First-principles data

| Crystal | System | Functional | Remark | Initial-state term of ΔE_B(O 1s) relative to the substrate line [eV] |
|---|---|---|---|---|
| (0001)-oriented hexagonal La2O3 with a hydroxylated surface carrying 10.0 OH sites per nm² | O atom (in CH4AlO; bonded to H and Al, and to La of the surface; accepting 2 H bonds from O) of the adsorbed product of the step O-AlMe2* + H2O → O-AlMe(OH)* + CH4 (earlier: AlMe3 monomer binds at O-H and loses Me as CH4), surface coverage 0.83 nm⁻² | r2SCAN ΔSCF on r2SCAN+rVV10 geometries | its lab check passed, but had no case like this; one of several forms of this termination; the surface is metastable, as it has a lower form; the substrate's O line converged slowly; the product may have lower forms | 1.80 |
| hydroxylated α-cristobalite SiO2(101) (single silanols, 4.9 OH/nm²) | O atom (in C10H10O3Y; bonded to O and C; one of 2 alike) of the adsorbed product of the step O-Y(C5H5)2* + O3 → O-Y(C5H5)(C5H5O3)* (earlier: YCp3 binds at O-H and loses Cp as CpH), surface coverage 0.61 nm⁻² | r2SCAN ΔSCF on r2SCAN+rVV10 geometries | its lab check passed, but had no case like this; the product may have lower forms | 1.46 |